First-principles data

Formula & Symmetry & Case & Functional & Remark & Computed band-gap energy [eV] & experimental value \\
\hline
MgZn7S7Se & P3m1 & - & DFT-HSE06 & - & 2.96 & - \\
ZrHf2PtS8 & P3m1 & - & RS-DDH & - & 1.24 & - \\
Cu4InGaAl2S8 & Amm2 & +2% uniaxial strain along [100] & DFT-HSE06 & - & 1.86 & - \\
Ca6MoWO12 & R-3 & uniaxial strain ∥ [11-20]: +1% & r2SCAN0 & - & 5.15 & - \\
stillwellite-type PbBPO5 & - & ε_biax = -1.2% in the (10-10) plane & B3PW91 & - & 6.40 & - \\
CdGeTeO6 & P-31m & biaxially strained by -1.5% in the (0001) plane, cell otherwise fixed & HSE06+D3(BJ) & - & 0.00 & - \\
Hf3Se4Te2 & C2/m & - & HSEsol & - & 0.39 & - \\
C4H4N8O2 & P21/c & at 4.5 GPa & N12-SX & - & 3.15 & - \\
C14H24Si2 & C2/m & at p = 2 GPa & HSE06+D3 & - & 5.51 & - \\
NbIr & P4/mmm & +2% uniaxial strain along [001], other dimensions held & DFT-PBEsol & - & 0.00 & unstrained NbIr (phase not stated): band gap 0 eV (a metal, no gap) \\
SnTe3 & Pmmn & - & rev-vdW-DF2 & - & 0.00 & - \\
GeBr4 & C2/c & at p = 8 GPa & DFT (LDA) & - & 2.27 & - \\
Mg2BeCd3Te6 & P3m1 & -1.5% biaxial strain in the (0001) plane, other dimensions held & mBJ & - & 2.08 & - \\
CaIrO3-type Al2O3 & Cmcm & - & DFT-HSE06 & - & 6.54 & Al2O3 (phase not stated): band gap 8.7 eV (approximate value) \\
C4H11NO2 & P21/c & at p = 4.5 GPa & r2SCAN-L & - & 5.57 & - \\
Mn2FeSi & I4/mmm & - & WC & doubtful & 0.00 & - \\